[r²SCAN+D4] Sb2SSeTe [Cm], sheet, 1 layer (remark: doubtful): IP = 5.56 eV
[TM] PdRbCsSe₂ [#44], (010) surface plane, slab thickness = 11.4 Å: IP = 3.85 eV